compound & space group & system & functional & remark & result \\
\hline
Ru & No. 194 & interstitial O paired with Mg substituting for Ru, 96-site supercell & r2SCAN & not checked against measurements & binding energy (of the most stable configuration found, positive if they attract) 1.118 eV \\
a-In-Ga-O (cation ratio In:Ga = 1:1) & - & In atom (bonded to 5 O at 2.05 to 2.28 Å), defect-free, quenched sample 8 & r²SCAN with semicore states & such values missed their lab check, which had only other elements; a learned potential made the glass & quadrupole coupling C_Q of ¹¹⁵In 351 MHz \\
freestanding HfO₂ membrane with (111) faces and 8 cation layers, derived from the centrosymmetric Pbcn polymorph & - & indexed on a 4.9 × 5.7 × 5.2 Å cell, bare & one-shot HSE06 on r²SCAN+rVV10 orbitals and geometries & not checked against measurements; it may have no barrier to the lower form; only metastable & surface energy (mean of both faces) 1.35 J/m²; energy relative to the bulk monoclinic (P21/c) phase 319.2 meV per cation \\
the reaction Mo(CH2CHCH2)Cp(CO)2* → Mo(cyclo[CCHCHCHCH])(CH2CHCH2)(CO)2* + H* on Mo(110) precovered with 4.6 NH per nm² & - & 1.75 nm² cell & rev-vdW-DF2 & the barrier may be too high, as the path starts above the reactants' lowest state & C-H distance in the transition state (breaking bond) 1.46 Å; magnitude of the transition state's imaginary frequency (rigid slab) 1008 cm-1; net Bader charge on the adsorbate in the transition state -3.13 e; zero-point correction to the forward barrier -0.18 eV \\
clean Co(0001) & - & ordered monolayer of the alcohol C18H38O (R-OH → RO* + ½ H2, R = octadecyl), 3.81 molecules per nm², 1 per cell & rev-vdW-DF2 & this kind of calculation missed its lab check & monolayer thickness (from the uncoated surface's top atom to the molecules', not counting H) 17.3 Å \\
HfO₄Zr & No. 7 & defect pair of substitutional Ta on the Hf site and substitutional Ga on the Hf site, an ordered alloy, in its lowest form at each charge & DD-r²SCAN & its two charges lie on unlike sites or axes; not checked against measurements & transition level above valence band (-1/-2) 5.80 eV; pressure coefficient of the transition level's height above the valence band (-1/-2) 35 meV/GPa; pressure coefficient of the transition level's depth below the conduction band (-1/-2) -22 meV/GPa \\
rhombohedral AlLaO₃ & - & Sb interstitial, in the lowest form on its migration path & r2SCAN & rough, as the host's stress is far from linear; a rival form or path lies close; not checked against measurements & relaxation volume (charge +3, Fermi level at the valence band top) 33.7 Å³; relaxation volume (charge +3, Fermi level at the conduction band bottom) 30.9 Å³ \\
reaction Al(CH3CH(CH2)CH3)2(CH3)* → Al(CH3CH(CH2)CH3)2* + CH3* on Al-terminated D023-ZrAl3(110) & - & - & rev-vdW-DF2 & this method missed its lab check & activation barrier from the adsorbed reactant 0.02 eV; energy of the transition state relative to the gas-phase reactant -1.42 eV \\